Calculated properties

Within DFT-r2SCAN, AgCuCdGeS<sub>4</sub> (space group I-4) is found to have a lowest Γ-point phonon frequency excluding acoustic modes (imaginary reported as negative) of 44.53 1/cm, a direction-averaged lattice contribution to the thermal conductivity at 300 K of 1.752 W m⁻¹ K⁻¹, a lattice contribution to the thermal conductivity normal to the c axis at 300 K of 1.891 W m⁻¹ K⁻¹, a lattice contribution to the c-axis thermal conductivity at 300 K of 1.475 W m⁻¹ K⁻¹ and a directionally averaged lattice thermal conductivity at 300 K without isotope scattering of 1.761 W m⁻¹ K⁻¹.
Within DFT-r2SCAN, La3As2Se (space group Immm) is found to have a lowest Γ-point phonon frequency excluding acoustic modes (imaginary reported as negative) of 87.86 1/cm.
Within r²SCAN+D3(BJ)-ATM, NaRhS<sub>2</sub> (space group R-3m) is found to have a lowest Γ-point phonon frequency excluding acoustic modes (imaginary reported as negative) of 141.6 1/cm, an ε<sub>∞</sub> (isotropic average) of 9.639 and a static refractive index n(0) averaged over directions of 3.105.
Within DFT (LDA), NiAs-type aluminium phosphide (space group P6<sub>3</sub>/mmc) is found to have a lowest Γ-point phonon frequency excluding acoustic modes (imaginary reported as negative) of 189.1 1/cm.